AlBP2 (Pmc21)
functional: DFT-HSE06
calculated min. direct gap: 1.387 eV

gallium antimonide
functional: DFT-r2SCAN
calculated min. direct gap: 0.393 eV
lab value: band gap = 0.67 eV (direct)

Cd$_2$SnSiP$_4$ (I-4)
functional: HISS+SOC
calculated min. direct gap: 2.364 eV

Ba$_2$Ta$_2$O$_7$ (Imma), shear strain of +1.2% between the [001] and [010] directions
functional: DFT-HSE06
calculated min. direct gap: 4.755 eV
strain-induced change in total energy: 0.673 meV atom⁻¹
shearing stress (τ): 1.219 GPa

BaMgS$_2$O$_8$ (R-3)
functional: GW (G0W0 from HSE06)
calculated min. direct gap: 9.715 eV

ScTeH (P-6m2)
functional: PBE0
calculated min. direct gap: 1.826 eV
shear modulus (VRH average): 59.93 GPa
Young's modulus (Voigt–Reuss–Hill average): 145.0 GPa
C$_{11}$: 151.8 GPa
C$_{12}$: 49.00 GPa
C$_{13}$: 44.87 GPa

strontium metaborate (Cccm), constrained to the CaB$_2$O$_4$ lattice
functional: PBEsol+D3(BJ)
calculated min. direct gap: 5.743 eV

Ca4Bi2O (I4/mmm)
functional: DFT (LDA)
calculated min. direct gap: 1.077 eV

NbRuBi (F-43m)
functional: rSCAN
calculated min. direct gap: 1.736 eV

ordered Ge$_{0.1}$Si$_{0.9}$ (R3m)
functional: DFT-PBEsol
calculated min. direct gap: 1.343 eV

In$_2$Ga$_2$BN$_5$ (R3m)
functional: DFT-HSE06
calculated min. direct gap: 1.490 eV

rubidium azide (R-3m)
functional: DFT-HSE06
calculated min. direct gap: 5.408 eV

tin(IV) sulfide (Pnnm)
functional: r²SCANh
calculated min. direct gap: 1.062 eV
lab value: SnS2 (CdI2 type, P-3m1): smallest direct gap = 2.88 eV (single crystal, forbidden direct transitions, optical absorption)

In$_3$GaTe$_2$Se$_2$ (R3m)
functional: HSE06+D3(BJ)
calculated min. direct gap: 0.524 eV
harmonic average of the effective mass of holes over crystal directions: 0.187 mₑ

Zn$_3$STe$_2$ (P6$_3$mc)
functional: PBE0-1/3
calculated min. direct gap: 2.555 eV

Na$_2$CuAg$_3$Cl$_6$ (C2)
functional: ωB97X
calculated min. direct gap: 7.418 eV